First-principles data

1. cubic BiO3Rb in Pm-3m, no. 221: DFT (LDA) bulk modulus 95 GPa
2. monoclinic As5Ga3In2 in C2, no. 5: MACE-MPA-0 (machine-learned potential) bulk modulus 56 GPa
3. tetragonal CdHg2I8Zn in I-42m, no. 121: PET-OMAD-S+D3(BJ) (machine-learned potential) bulk modulus 20 GPa
4. indium mononitride (InN): DFT-PBE bulk modulus 122 GPa; vs experiment: bulk modulus = 140 GPa (wurtzite, X-ray)